DFT-r2SCAN gives interstitial N near the interface of SiO2 on Si3N4 (5.9 Å into the amorphous Si3N4 from interface 1, bonded to 3 Si at charge +1, bonded to 3 Si at charge -1) (remark: one site in one model; the glass itself may hold the carrier; the same calculation in HSE06 missed its lab check) a (0/-1) charge transition level above the VBM of amorphous Si3N4 of 0.96 eV.